Calculated properties

ditantalum pentoxide (Pmmn, no. 59), (010) face, 13.0 Å slab
functional: HSE06@PBE
electron affinity χ: 3.93 eV
experiment: Ta2O5 (phase not stated): electron affinity = 3.3 eV